Simulation summary

| Crystal | Symmetry | Functional | Result |
|---|---|---|---|
| Hf₅TaVC₃ | P3m1 | r²SCAN | cell volume per atom 16.1 A^3/atom |
| AuRh₇ | Fm3̄m | PET-MAD-S 1.6 (machine-learned potential) | longitudinal wave velocity of the polycrystalline aggregate 5.375 km s⁻¹; transverse elastic wave velocity in the polycrystal 2.968 km s⁻¹; elastic Debye temperature θD 406.9 K |